DFT results

formula, symmetry, system, theory, remark, result, lab value
Mn2Rh3Ge, P-3m1, -, DFT (r2SCAN), -, density of states within about 0.2 eV of the Fermi level 0.257 states/eV per atom; spin polarisation near the Fermi level 49.43 %; shear modulus (Hill average) 96.23 GPa; Young's modulus (Hill average) 248.1 GPa; elastic constant C11 331.8 GPa; elastic constant C12 136.5 GPa, -
Ag1 Hf2 Zn2, P4/mbm, -, MS1, -, density of states within about 0.2 eV of the Fermi level 0.602 states/eV per atom, -
YIn6, -, "(100) film, about 10 Å thick", DFT (r2SCAN), doubtful, density of states within about 0.2 eV of the Fermi level 0.494 states/eV per atom, -
Co2 Fe2 Ni1, R3m, -, AM05, -, density of states within about 0.2 eV of the Fermi level 1.151 states/eV per atom; spin polarisation near the Fermi level -62.21 %; largest spin moment on one atom 2.462 μB, -
Al1 Cu1 Ir1 Ru1(1 1 0) slab, P4mm, 4.0 Å thick layer, hybrid DFT (HSE06), -, density of states within about 0.2 eV of the Fermi level 0.519 states/eV per atom, -
Ru2 Si1, -, "(010)-oriented film, about 8 Å thick, with cobalt in place of the outermost ruthenium", hybrid DFT (HSE06), -, density of states within about 0.2 eV of the Fermi level 0.282 states/eV per atom; spin polarisation near the Fermi level 12.30 %; largest spin moment on one atom 1.877 μB, -
RhPt5, Cmmm, -, DFT-PBEsol, -, density of states within about 0.2 eV of the Fermi level 1.823 states/eV per atom; shear modulus (Hill average) 85.82 GPa; Young's modulus (Hill average) 234.3 GPa; Poisson's ratio (Hill average) 0.365; longitudinal speed of sound in a polycrystal 4.471 km/s; transverse speed of sound in a polycrystal 2.062 km/s, -
Cu1 Pd2, I4/mmm, -, HISS, -, density of states within about 0.2 eV of the Fermi level 0.361 states/eV per atom; mean Fermi velocity 8.270 10⁵ m/s, -
Ga2 Rh1 Sr6(10-10) slab, P-62m, 22.9 Å thick layer, BEEF-vdW, -, density of states within about 0.2 eV of the Fermi level 0.750 states/eV per atom, -
In1 Ni2 Sn2, -, "(100)-oriented film, film thickness ca. 9 Å, Miller indices {100} in the underlying tetragonal lattice, Sb substitution at the outermost Sn positions", DFT (r2SCAN), doubtful, density of states within about 0.2 eV of the Fermi level 0.508 states/eV per atom, -
Al1 Ca1 Ga1 Ir1(11-20) slab, R3m, 4.3 Å thick layer, DFT-PBEsol, -, density of states within about 0.2 eV of the Fermi level 0.532 states/eV per atom, -
N4 Nb2 Ta1 V1(11-20) slab, P3m1, 4.3 Å thick layer, DFT-PBEsol, "doubtful: the cells may be in different spin or electronic states, so their differences needn't come from the stated change", density of states within about 0.2 eV of the Fermi level 0.787 states/eV per atom, -
Au2 Cu3, -, "(001)-oriented film, around 15 Å in thickness", DFT-PBEsol, -, density of states within about 0.2 eV of the Fermi level 0.299 states/eV per atom, -
Ti2ZnO, Cmcm, -, hybrid DFT (HSE06), -, density of states within about 0.2 eV of the Fermi level 0.487 states/eV per atom, -
Ho1 Pd2 Si2, I4/mmm, -, SCAN+rVV10, -, density of states within about 0.2 eV of the Fermi level 0.621 states/eV per atom; spin polarisation near the Fermi level -26.51 %; largest spin moment on one atom 3.931 μB, ordered moment = 7.7 μB (for Ho)
Nb4 Rh1 Ta3, -, "(110)-oriented film, about 9 Å thick, with vanadium in place of the outermost niobium", DFT (r2SCAN), -, density of states within about 0.2 eV of the Fermi level 0.880 states/eV per atom; spin polarisation near the Fermi level -2.49 %; largest spin moment on one atom 2.140 μB, -
C4 Si1 Ti1 W2(11-20) slab, P3m1, 6.4 Å thick layer, r²SCAN+SOC, "doubtful: the cells may differ in a second way, such as a distortion that only some of them made, so their differences needn't come from the stated change", density of states within about 0.2 eV of the Fermi level 0.270 states/eV per atom, -
La1 N1 Ni1 Si1(1 0 0) slab, P4/nmm, 5.7 Å thick layer, BEEF-vdW, -, density of states within about 0.2 eV of the Fermi level 0.507 states/eV per atom, -
Pt1 Ta1, P4/nmm, -, DFT (r2SCAN), -, density of states within about 0.2 eV of the Fermi level 0.430 states/eV per atom; mean Fermi velocity 5.604 10⁵ m/s, -
Co3 Ni3 Pd2(11-20) slab, R3m, 6.4 Å thick layer, DFT (r2SCAN), -, density of states within about 0.2 eV of the Fermi level 0.844 states/eV per atom; spin polarisation near the Fermi level -63.39 %; largest spin moment on one atom 2.141 μB, -
Pd4Ag, Immm, "(001) surface, 6.9 Å film", DFT (r2SCAN), -, density of states within about 0.2 eV of the Fermi level 1.689 states/eV per atom, -
Heusler MnFe2Al, Fm-3m, "(110) surface, 7.9 Å film", DFT-PBEsol, not the ground state, density of states within about 0.2 eV of the Fermi level 1.290 states/eV per atom; spin polarisation near the Fermi level 12.26 %; largest spin moment on one atom 1.980 μB, -
C4 Hf1 Mo1 Nb2(0 1 0) slab, C2/m, 6.3 Å thick layer, DFT-PBEsol, -, density of states within about 0.2 eV of the Fermi level 0.432 states/eV per atom, -
As1 Pd1 S1(0 0 1) slab, P2_13, 5.9 Å thick layer, DFT-PBEsol, -, density of states within about 0.2 eV of the Fermi level 0.541 states/eV per atom, -